{"formula": "In_Se defect in a free-standing 2H-WSe₂ monolayer", "xc": "r²SCAN+rVV10", "most stable charge with Fermi level in mid gap [e]": 0.00}
{"formula": "V_Mo substitution paired with a neighbouring Se vacancy in unsupported monolayer 2H-MoSe₂", "xc": "r²SCAN+rVV10", "most stable charge with Fermi level in mid gap [e]": -1}
{"formula": "F adatom on free-standing monolayer InSe", "xc": "rev-vdW-DF2", "most stable charge with Fermi level in mid gap [e]": 1}
{"formula": "Cu_W defect in a free-standing 2H-WS₂ monolayer", "xc": "r²SCAN+rVV10", "most stable charge with Fermi level in mid gap [e]": 0.00}
{"formula": "substitutional point defect C_B in an unsupported h-BN monolayer", "xc": "hybrid DFT (HSE06)", "most stable charge with Fermi level in mid gap [e]": 1, "highest stable charge [e]": 1, "lowest stable charge [e]": 0.00}
{"formula": "Rh substitutional at the Pt site of freestanding single-layer 1T-PtS₂", "xc": "hybrid DFT (HSE06)", "most stable charge with Fermi level in mid gap [e]": -1, "highest stable charge [e]": 0.00, "lowest stable charge [e]": -1}
{"formula": "Hf on Mo's site beside an adatom of H in free-standing monolayer 2H-MoS2", "xc": "rev-vdW-DF2", "most stable charge with Fermi level in mid gap [e]": -1}
{"formula": "Na_ad on free-standing ML phosphorene", "xc": "dielectric-dependent range-separated hybrid r²SCAN", "most stable charge with Fermi level in mid gap [e]": 1, "highest stable charge [e]": 1, "lowest stable charge [e]": -1}